Calculated properties

rhombohedral aluminum selenate in R-3 was studied in r2SCAN shifted to the HSE06 gap, where its refractive index at long wavelengths equals 1.68, its electronic permittivity equals 2.83, its refractive index at 589 nm equals 1.70, its birefringence at long wavelengths equals 0.002, its birefringence at 589 nm equals 0.002 and its Abbe number equals 54. Within r2SCAN shifted to the HSE06 gap, RbCaScF6 in Imma is found to have a refractive index at long wavelengths of 1.39, an electronic permittivity of 1.94, a refractive index at 589 nm of 1.40, a birefringence at long wavelengths of 0.012, a birefringence at 589 nm of 0.012 and a Abbe number of 82. triclinic C₂₄H₂₀Mn₃N₁₀O₁₀ in P-1 was studied in r2SCAN+rVV10 shifted to the HSE06 gap, where its refractive index at long wavelengths equals 1.79, its electronic permittivity equals 3.20, its refractive index at 589 nm equals 1.84, its birefringence at long wavelengths equals 0.420, its birefringence at 589 nm equals 0.466 and its Abbe number equals 16. Within r2SCAN+rVV10 shifted to the HSE06 gap, orthorhombic BaSrMgAs₂ in Cmc2₁ is found to have a refractive index at long wavelengths of 2.79, an electronic permittivity of 7.79, a refractive index at 589 nm of 3.33, a birefringence at long wavelengths of 0.018, a birefringence at 589 nm of 0.080 and an onset of direct absorption at 1 per μm of 1.82 eV. Fe15O16 in C2/m was studied in r2SCAN+U shifted to the HSE06 gap, where its refractive index at long wavelengths equals 2.23, its electronic permittivity equals 4.98, its refractive index at 589 nm equals 2.38, its birefringence at long wavelengths equals 0.166, its birefringence at 589 nm equals 0.277 and its onset of direct absorption at 1 per μm equals 2.59 eV. Within r2SCAN+rVV10 shifted to the HSE06 gap, triclinic C₁₃H₁₁ClN₂O₂ in P-1 is found to have a refractive index at long wavelengths of 1.94, an electronic permittivity of 3.77, a refractive index at 589 nm of 2.11, a birefringence at long wavelengths of 0.735, a birefringence at 589 nm of 1.001 and an onset of direct absorption at 1 per μm of 2.53 eV. CaAg2SnF8 in P2/m was studied in r2SCAN shifted to the HSE06 gap, where its refractive index at long wavelengths equals 1.56, its electronic permittivity equals 2.44, its refractive index at 589 nm equals 1.58, its birefringence at long wavelengths equals 0.020, its birefringence at 589 nm equals 0.020 and its Abbe number equals 47. monoclinic C₇H₁₆ClNO₄ in P2₁ was studied in r2SCAN+rVV10 shifted to the HSE06 gap, where its refractive index at long wavelengths equals 1.60, its electronic permittivity equals 2.56, its refractive index at 589 nm equals 1.61, its birefringence at long wavelengths equals 0.020, its birefringence at 589 nm equals 0.021 and its Abbe number equals 70. Within r2SCAN+rVV10 shifted to the HSE06 gap, orthorhombic K₂AgZnCl₅ in Cmc2₁ is found to have a refractive index at long wavelengths of 1.72, an electronic permittivity of 2.97, a refractive index at 589 nm of 1.75, a birefringence at long wavelengths of 0.013, a birefringence at 589 nm of 0.014 and a Abbe number of 42. BeCdSn2P4 in I-4 was studied in r2SCAN shifted to the HSE06 gap, where its refractive index at long wavelengths equals 3.13, its electronic permittivity equals 9.78, its refractive index at 589 nm equals 3.64, its birefringence at long wavelengths equals 0.015, its birefringence at 589 nm equals 0.043 and its onset of direct absorption at 1 per μm equals 1.67 eV. tetragonal SrGaAlTe₄ in P4/nbm was studied in r2SCAN+rVV10 shifted to the HSE06 gap, where its refractive index at long wavelengths equals 2.73, its electronic permittivity equals 7.48, its refractive index at 589 nm equals 3.07, its birefringence at long wavelengths equals 0.254, its birefringence at 589 nm equals 0.327 and its onset of direct absorption at 1 per μm equals 2.39 eV. monoclinic CaFe₃N₃ in P2₁/m was studied in r2SCAN shifted to the HSE06 gap, where its refractive index at long wavelengths equals 4.06, its electronic permittivity equals 16.5, its refractive index at 589 nm equals 3.91, its birefringence at long wavelengths equals 1.292, its birefringence at 589 nm equals 1.335 and its onset of direct absorption at 1 per μm equals 1.19 eV. Within r2SCAN shifted to the HSE06 gap, monoclinic Pr₄B₄O₁₁F₂ in C2/c is found to have a refractive index at long wavelengths of 1.84, an electronic permittivity of 3.39, a refractive index at 589 nm of 1.86, a birefringence at long wavelengths of 0.035, a birefringence at 589 nm of 0.036 and a Abbe number of 60. Within r2SCAN shifted to the HSE06 gap, monoclinic BaLaMnN₄ in P2₁/m is found to have a refractive index at long wavelengths of 2.60, an electronic permittivity of 6.75, a refractive index at 589 nm of 2.99, a birefringence at long wavelengths of 0.108, a birefringence at 589 nm of 0.108 and an onset of direct absorption at 1 per μm of 2.17 eV. Within r2SCAN+rVV10 shifted to the HSE06 gap, triclinic C₇H₈AgN₃O₄ in P-1 is found to have a refractive index at long wavelengths of 1.98, an electronic permittivity of 3.93, a refractive index at 589 nm of 2.21, a birefringence at long wavelengths of 0.743, a birefringence at 589 nm of 1.169 and an onset of direct absorption at 1 per μm of 2.52 eV. Li2PdTeO6 in Pnn2 was studied in r2SCAN shifted to the HSE06 gap, where its refractive index at long wavelengths equals 2.26, its electronic permittivity equals 5.09, its refractive index at 589 nm equals 2.37, its birefringence at long wavelengths equals 0.202, its birefringence at 589 nm equals 0.225 and its Abbe number equals 13. Within r2SCAN+U+rVV10 shifted to the HSE06 gap, orthorhombic Tl₂FeCl₃F in Immm is found to have a refractive index at long wavelengths of 2.06, an electronic permittivity of 4.26, a refractive index at 589 nm of 2.14, a birefringence at long wavelengths of 0.041, a birefringence at 589 nm of 0.037 and an onset of direct absorption at 1 per μm of 3.47 eV. Within r2SCAN shifted to the HSE06 gap, triclinic Pm₆CrSi₂S₁₄ in P1 is found to have a refractive index at long wavelengths of 2.50, an electronic permittivity of 6.23, a refractive index at 589 nm of 2.66, a birefringence at long wavelengths of 0.050, a birefringence at 589 nm of 0.109 and an onset of direct absorption at 1 per μm of 1.63 eV. Within r2SCAN+rVV10 shifted to the HSE06 gap, tetragonal KCaInCl₄ in I4mm is found to have a refractive index at long wavelengths of 1.75, an electronic permittivity of 3.08, a refractive index at 589 nm of 1.80, a birefringence at long wavelengths of 0.035, a birefringence at 589 nm of 0.033 and a Abbe number of 23. Cs3Rb3Zn2O5 in Cm was studied in r2SCAN shifted to the HSE06 gap, where its refractive index at long wavelengths equals 1.80, its electronic permittivity equals 3.22, its refractive index at 589 nm equals 1.85, its birefringence at long wavelengths equals 0.062, its birefringence at 589 nm equals 0.086 and its Abbe number equals 17. trigonal KTlTcCl₆ in P-31c was studied in r2SCAN+rVV10 shifted to the HSE06 gap, where its refractive index at long wavelengths equals 1.96, its electronic permittivity equals 3.83, its refractive index at 589 nm equals 2.08, its birefringence at long wavelengths equals 0.018, its birefringence at 589 nm equals 0.007 and its Abbe number equals 7.9. trigonal RbSrAsCl₆ in P312 was studied in r2SCAN+rVV10 shifted to the HSE06 gap, where its refractive index at long wavelengths equals 1.81, its electronic permittivity equals 3.28, its refractive index at 589 nm equals 1.87, its birefringence at long wavelengths equals 0.017, its birefringence at 589 nm equals 0.020 and its Abbe number equals 19. Within r2SCAN+U+rVV10 shifted to the HSE06 gap, orthorhombic NH₄MnPO₄·H₂O in Pmn2₁ is found to have a refractive index at long wavelengths of 1.60, an electronic permittivity of 2.57, a refractive index at 589 nm of 1.62, a birefringence at long wavelengths of 0.025, a birefringence at 589 nm of 0.026 and a Abbe number of 69. Within r2SCAN shifted to the HSE06 gap, monoclinic Ta₃NbV₄O₂₀ in Pm is found to have a refractive index at long wavelengths of 2.06, an electronic permittivity of 4.23, a refractive index at 589 nm of 2.15, a birefringence at long wavelengths of 0.021, a birefringence at 589 nm of 0.021 and a Abbe number of 16.